| Crystal | Space group | Method | Result |
|---|---|---|---|
| Hf4BN3 | C2/m | r²SCAN | mass per unit volume 13.08 g/cc; energy relative to competing phases 19 meV atom⁻¹; E_coh 7.40 eV per atom; DOS(E_F) 0.23 per eV per atom |
| Ca3Bi2O | Cmcm | r²SCAN | mass per unit volume 5.73 g/cc; energy relative to competing phases 33 meV atom⁻¹; E_coh 3.95 eV per atom; DOS(E_F) 0.13 per eV per atom |
| TbCoGe | Pnma | r²SCAN | mass per unit volume 9.03 g/cc; energy relative to competing phases 25 meV atom⁻¹; DOS(E_F) 0.81 per eV per atom |
| Lu2TiO5 | Ama2 | r²SCAN | mass per unit volume 7.13 g/cc; energy relative to competing phases 63 meV atom⁻¹; E_coh 7.08 eV per atom |
| Ta3Te4Se2 | C2/m | r2SCAN+rVV10 | mass per unit volume 8.81 g/cc; energy relative to competing phases 9 meV atom⁻¹; E_coh 5.08 eV per atom; DOS(E_F) 0.34 per eV per atom |
| La8Ge5Se | I-4 | r²SCAN | mass per unit volume 6.31 g/cc; energy relative to competing phases 27 meV atom⁻¹; E_coh 4.93 eV per atom; DOS(E_F) 0.72 per eV per atom |
| calcium metavanadate | Pnma | r²SCAN | mass per unit volume 3.80 g/cc; energy relative to competing phases 16 meV atom⁻¹; E_coh 5.96 eV per atom |
| ZrSi2O6 | C2/c | r²SCAN | mass per unit volume 3.50 g/cc; energy relative to competing phases 58 meV atom⁻¹; E_coh 6.77 eV per atom |
| Ag2Al2Te3S | C2 | r²SCAN | mass per unit volume 5.07 g/cc; energy relative to competing phases 31 meV atom⁻¹; E_coh 3.37 eV per atom |
| Ba5In2O2 | C2/m | r2SCAN+rVV10 | mass per unit volume 5.12 g/cc; energy relative to competing phases 59 meV atom⁻¹; E_coh 3.95 eV per atom; DOS(E_F) 0.43 per eV per atom |
| potassium calcium carbonate fluoride | P-6m2 | r²SCAN | mass per unit volume 2.64 g/cc; energy relative to competing phases 0 meV atom⁻¹; E_coh 5.47 eV per atom |
| HfZr7 | P-6m2 | r²SCAN | mass per unit volume 7.25 g/cc; energy relative to competing phases 24 meV atom⁻¹; E_coh 5.76 eV per atom; DOS(E_F) 0.74 per eV per atom |